With r2SCAN+rVV10//rev-vdW-DF2, we obtain for the reaction Ni(CH2CHCH2)(Cp)* → Ni(CH2CHCH2)* + (Cp)* on Ni/Si-terminated NiSi(111) precovered with 1.7 CH2CHCH2 per nm² (slab cell with a surface area of 1.16 nm²) (remark: the same calculation in rev-vdW-DF2 missed its lab check on clean surfaces' barriers; no saddle, and the path may rise further) a maximum energy along the proposed reaction path, relative to the adsorbed reactant of 0.26 eV and a highest energy on the proposed pathway, relative to the vapour-phase reactant of -1.77 eV. With RPBE//rev-vdW-DF2, we obtain for the reaction AlCl3* → AlCl2* + Cl* on Al-terminated γ-TiAl(110) precovered with 3.7 CH3CH(CH3)O per nm² (slab cell with a surface area of 1.37 nm²) (remark: the layer rearranges into a higher form than its reference, and a lower one may exist; an adsorbed state may be short-lived; the search may have missed a lower arrangement of the layer; no saddle, as the path falls straight to the products; the reactant is unbound in this method, so this means little) a maximum energy along the proposed reaction path, relative to the adsorbed reactant of 0.36 eV. Calculations on TiBr₄* dissociation to TiBr₃* and Br* on N(CH₃)₂-precovered (3.7 nm⁻²), Si-terminated C54-TiSi₂(111) (slab cell with a surface area of 1.36 nm²) with rev-vdW-DF2 (remark: this method missed its lab check on clean surfaces' barriers; an adsorbed state may be short-lived; the surface itself rearranges; the layer rearranges into a higher form than its reference, and a lower one may exist; the barrier may be far too high, as the top wasn't joined to the reactant; no saddle, as the path falls straight to the products) yield a maximum energy along the proposed reaction path, relative to the adsorbed reactant of 1.24 eV. Calculations on the reaction Hf(NH)I3* → HfI3* + NH* on Hf/N-terminated HfN(100) with optB88-vdW//rev-vdW-DF2 (remark: the same calculation in rev-vdW-DF2 missed its lab check; no saddle was found on the path) yield a maximum energy along the proposed reaction path, relative to the adsorbed reactant of 2.44 eV. Calculations on the reaction Al(Me-amd)(C2H5)2* → Al(Me-amd)(C2H5)* + C2H5* on Al/Cu-terminated η2-CuAl(001) (axes b < c < a) (Me-amd: N,N'-dimethylacetamidinate) with optB88-vdW//rev-vdW-DF2 (remark: the same calculation in rev-vdW-DF2 missed its lab check; no saddle was found on the path) yield a maximum energy along the proposed reaction path, relative to the adsorbed reactant of 0.40 eV and a highest energy on the proposed pathway, relative to the vapour-phase reactant of -1.71 eV. Calculations on Ir(cod)* → Ir* + cod* on Ir(100) (cod: 1,5-cyclooctadiene) with r2SCAN+rVV10//rev-vdW-DF2 (remark: the same calculation in rev-vdW-DF2 missed its lab check; a much lower path may exist; no saddle was found on the path) yield a maximum energy along the proposed reaction path, relative to the adsorbed reactant of 1.48 eV. Calculations on the loss of one F atom from adsorbed SiClF₂ to the Si/Ti-terminated Ti₅Si₃(0001) surface, leaving SiClF* and F* with RPBE//rev-vdW-DF2 (remark: the program warned about an electronic state; no saddle was found on the path) yield a maximum energy along the proposed reaction path, relative to the adsorbed reactant of 0.49 eV. Calculations on the reaction H2O2* → 2 OH* on Mo(110) precovered with 2.3 (EtCp) per nm² (1.75 nm² cell) with RPBE//rev-vdW-DF2 (remark: an adsorbed state may be short-lived; no saddle, as the path falls straight to the products) yield a maximum energy along the proposed reaction path, relative to the adsorbed reactant of 0.36 eV. Calculations on Mo(PF₃)₄* → Mo(PF₃)₃* + PF₃* on the Mo/Si-terminated tetragonal MoSi₂(110) surface with optB88-vdW//rev-vdW-DF2 (remark: the same calculation in rev-vdW-DF2 missed its lab check; an earlier saddle may be higher; no saddle was found on the path) yield a maximum energy along the proposed reaction path, relative to the adsorbed reactant of 0.33 eV. Calculations on the reaction SiI2CH2CHCH2* → CH2CHCH2* + SiI2* on Co/Si-terminated CoSi2(110) with rev-vdW-DF2 (remark: this method missed its lab check; no saddle, and the path may rise further) yield a maximum energy along the proposed reaction path, relative to the adsorbed reactant of 1.08 eV. Calculations on cleavage of Al(CH₃)₂Cl* into Al(CH₃)₂* and Cl* on IrAl(110) with Al/Ir termination and 7.8 preadsorbed Cl per nm² (slab cell with a surface area of 1.02 nm²) with rev-vdW-DF2 (remark: this method missed its lab check on clean surfaces' barriers; the surface itself rearranges; the layer rearranges into a higher form than its reference, and a lower one may exist; an adsorbed state may be short-lived; it may split as it lands; no saddle was found on the path; the reactant is unbound in this method, so this means little) yield a maximum energy along the proposed reaction path, relative to the adsorbed reactant of 0.89 eV. Calculations on the AlCl₃F* → AlCl₂F* + Cl* step on Al-terminated D0₂₃-ZrAl₃(110) with RPBE//rev-vdW-DF2 (remark: no saddle, as the path falls straight to the products; the top lies below the separated reactants or products) yield a maximum energy along the proposed reaction path, relative to the adsorbed reactant of -0.10 eV. Calculations on the Cl-transfer step from adsorbed ZnCl₂ to the W(110) surface, ZnCl₂* → ZnCl* + Cl* with RPBE//rev-vdW-DF2 (remark: no saddle was found on the path) yield a maximum energy along the proposed reaction path, relative to the adsorbed reactant of 0.00 eV. With r2SCAN+rVV10//rev-vdW-DF2, we obtain for the reaction Cu(CF3C(O)CC(CF3)O)(cod)* → Cu(cod)* + CF3C(O)CC(CF3)O* on Cu(111) (cod: 1,5-cyclooctadiene) (remark: the same calculation in rev-vdW-DF2 missed its lab check; no saddle, as the path falls straight to the products; the top lies below the separated reactants or products) a maximum energy along the proposed reaction path, relative to the adsorbed reactant of -0.13 eV. With r2SCAN+rVV10//rev-vdW-DF2, we obtain for the reaction Al(C2H5)2(dmap)* → Al(C2H5)2* + dmap* on Al-terminated θ-CuAl2(001) (dmap: 1-dimethylamino-2-propoxide) (remark: the same calculation in rev-vdW-DF2 missed its lab check; no saddle, and the path may rise further) a maximum energy along the proposed reaction path, relative to the adsorbed reactant of 0.83 eV and a highest energy on the proposed pathway, relative to the vapour-phase reactant of -1.10 eV. Calculations on the reaction Co(iPr-amd)2* → Co(iPr-amd)* + iPr-amd* on Co/Si-terminated CoSi(100) precovered with 5.1 Cl per nm² (1.56 nm² cell, iPr-amd: N,N'-diisopropylacetamidinate) with rev-vdW-DF2 (remark: this method missed its lab check on clean surfaces' barriers; includes a transfer of charge that depends on the cell, and is probably overstated; the surface itself rearranges; the layer rearranges into a higher form than its reference, and a lower one may exist; a lower path may have been missed; no saddle was found on the path) yield a maximum energy along the proposed reaction path, relative to the adsorbed reactant of 1.39 eV.